First-principles data

- AgIn2Au (Cmmm): LDA N(E) within ~0.2 eV of EF 0.288 states/eV per atom, Fermi velocity averaged over the Fermi surface 10.43 10⁵ m/s
- Li2Pd (P6/mmm): PBE N(E) within ~0.2 eV of EF 0.242 states/eV per atom, Fermi velocity averaged over the Fermi surface 8.360 10⁵ m/s
- titanium monoaluminide (TiAl) (#129), ε_[110] = +3%, uniaxial: r²SCAN N(E) within ~0.2 eV of EF 0.894 states/eV per atom, uniaxial tensile stress (negative in compression) 1.570 GPa
- Nb₄CN₃ (#166), under +3% shear between [0001] and [1-100]: PBE N(E) within ~0.2 eV of EF 0.421 states/eV per atom
- CuGaF₂Cl₂ (#99): PBE+D3(BJ) (remark: doubtful) N(E) within ~0.2 eV of EF 0.318 states/eV per atom
- Sc₂Te₂Se (#119): PBE N(E) within ~0.2 eV of EF 0.251 states/eV per atom
- hafnium monosilicide (HfSi) (#65): revPBE N(E) within ~0.2 eV of EF 0.467 states/eV per atom, Fermi velocity averaged over the Fermi surface 4.994 10⁵ m/s
- ZrTiSi2 (Pmc21): PBE N(E) within ~0.2 eV of EF 0.305 states/eV per atom
- ZrW₃C₄ (#166): PBEsol N(E) within ~0.2 eV of EF 0.412 states/eV per atom, Voigt–Reuss–Hill shear modulus 187.8 GPa, VRH Young's modulus 477.5 GPa, c11 578.1 GPa, c12 203.1 GPa, c13 258.0 GPa
- GeScSbTe₄ (#160), (0001)-plane biaxial strain: -0.8%: rev-vdW-DF2 (remark: doubtful) N(E) within ~0.2 eV of EF 0.085 states/eV per atom
- TaMoTe4, sheet: PBE N(E) within ~0.2 eV of EF 0.729 states/eV per atom, in-plane ⟨Y2D⟩ 60.63 N/m
- HfTa₂NbC₄ (#65), ε_[100] = -3%, uniaxial: PBE N(E) within ~0.2 eV of EF 0.317 states/eV per atom, total energy per atom referenced to zero strain 16.08 meV/atom, uniaxial tensile stress (negative in compression) -15.48 GPa
- FePd6Ag (P4/mmm): PBE N(E) within ~0.2 eV of EF 0.975 states/eV per atom, spin polarisation near the Fermi level -35.47 %, maximum local spin moment 3.362 Bohr magnetons
- Fe5Co2MnPtNi (Pm): optB86b-vdW N(E) within ~0.2 eV of EF 1.023 states/eV per atom, spin polarisation near the Fermi level -22.56 %, maximum local spin moment 2.702 Bohr magnetons
- Sn2RuTaO6 (Fm-3m): WC N(E) within ~0.2 eV of EF 0.411 states/eV per atom, spin polarisation near the Fermi level -20.38 %, maximum local spin moment 0.355 Bohr magnetons
- NbMoSe₂Te₂ (#156): PBE N(E) within ~0.2 eV of EF 0.577 states/eV per atom
- WTaSe3Te (P3m1): LDA+SOC N(E) within ~0.2 eV of EF 0.562 states/eV per atom
- WC-type VN (P-6m2): PBEsol (remark: doubtful) N(E) within ~0.2 eV of EF 0.152 states/eV per atom
- TiCrCSi (#160), ε_[0001] = -4.5%, uniaxial: LDA N(E) within ~0.2 eV of EF 0.769 states/eV per atom, Fermi velocity averaged over the Fermi surface 2.246 10⁵ m/s
- HfTiMoN3 (I4mm): PBE (remark: doubtful: the k-mesh, or the interpolation on it, may be too coarse) N(E) within ~0.2 eV of EF 0.401 states/eV per atom
- Sn₂CSi (#25): PBEsol N(E) within ~0.2 eV of EF 0.464 states/eV per atom, Fermi velocity averaged over the Fermi surface 6.042 10⁵ m/s
- fluorite-type PtSn₂: SCAN N(E) within ~0.2 eV of EF 0.302 states/eV per atom
- TaVWN3 (Amm2): LDA N(E) within ~0.2 eV of EF 0.409 states/eV per atom
- NiCu₃ (#12), (001)-plane biaxial strain: +2.25%: PBEsol N(E) within ~0.2 eV of EF 0.521 states/eV per atom, total energy per atom referenced to zero strain 6.329 meV/atom, average of the two in-plane principal stresses (tension taken as positive) 3.957 GPa
- YPt₂SnP (#129): PBE N(E) within ~0.2 eV of EF 0.443 states/eV per atom
- NbSiC₂ (#160), under +2.25% shear between [1-100] and [11-20]: PBEsol N(E) within ~0.2 eV of EF 0.463 states/eV per atom, Fermi velocity averaged over the Fermi surface 3.363 10⁵ m/s
- GeScInTe₄ (#160): r²SCAN N(E) within ~0.2 eV of EF 0.317 states/eV per atom
- HfZrS3O (Amm2): r²SCAN N(E) within ~0.2 eV of EF 0.025 states/eV per atom
- CdSn₃S₃Te (#25): PBEsol (remark: doubtful) N(E) within ~0.2 eV of EF 0.105 states/eV per atom
- aluminium antimonide (AlSb) (#59), +1.6% biaxial (100) strain at constant perpendicular cell length: PBE N(E) within ~0.2 eV of EF 0.518 states/eV per atom, Fermi velocity averaged over the Fermi surface 7.206 10⁵ m/s, total energy per atom referenced to zero strain 4.682 meV/atom, average of the two in-plane principal stresses (tension taken as positive) 1.846 GPa
- L12 Fe₃Ni: PW91 N(E) within ~0.2 eV of EF 1.381 states/eV per atom, Fermi velocity averaged over the Fermi surface 2.622 10⁵ m/s, spin polarisation near the Fermi level 18.81 %, maximum local spin moment 1.814 Bohr magnetons
- cubic LaFeO3 (Pm-3m): r²SCAN N(E) within ~0.2 eV of EF 0.304 states/eV per atom, spin polarisation near the Fermi level -35.80 %, maximum local spin moment 3.648 Bohr magnetons; vs measured: LaFeO3 (orthorhombic perovskite, Pnma): ordered moment 4.4 μB (for Fe, neutron diffraction)